An yttrium dopant on a hafnium site paired with a vacant oxygen site in ordered Hf$_{0.5}$Zr$_{0.5}$O$_{2}$ [Pc, #7] (polar orthorhombic phase, Hf and Zr in alternate (001) planes, charge +1, on the O site with 2 Hf at 2.04 to 2.13 Å and 1 Zr at 2.17 Å, atom: Y with 7 O at 2.18 to 2.89 Å, part of the defect) was studied in HSE06 ΔSCF on r2SCAN geometries (remark: such values missed their lab check, which had only other elements), where its ΔE$_{B}$(Y 3d) relative to Y_Hf (q = -1) equals 0.84 eV.
A Y atom (bonded to 6 O at 2.17 to 2.40 Å; 5.4 Å into the amorphous Y2O3 from the interface) in a stack of amorphous Y$_{2}$O$_{3}$/amorphous SiO$_{2}$ heterostructure was studied in r2SCAN ΔSCF on HSE06 geometries (remark: atoms' shifts narrowly missed their lab check; one small model of the interface), where its core-level shift (CLS) of Y 3d from its mean binding energy at interior sites of the amorphous Y$_{2}$O$_{3}$ equals -0.35 eV.
The hydrogen interstitial paired with the hydrogen interstitial in cubic yttria (charge 0, atom: Y with 6 O at 2.18 to 2.64 Å, 3.6 Å from the defect) was studied in HSE06 ΔSCF on r2SCAN geometries (remark: such values missed their lab check, which had only other elements), where its Y 3d binding energy shift with respect to the corresponding site in the pristine bulk equals 0.40 eV and its Y 3d binding energy minus its site-averaged value in the defect-free lattice equals 0.37 eV.
Y on Ge's site in diamond-cubic Ge [Fd-3m] (at the measured lattice, charge +1, atom: Y with 10 Ge at 2.69 to 3.65 Å, part of the defect) was studied in HSE06 ΔSCF on r2SCAN geometries (remark: such values missed their lab check, which had only other elements; one k-point can split like atoms by about 0.3 eV), where its ΔE$_{B}$(Y 3d) relative to Y_Ge (q = -1) equals -0.51 eV.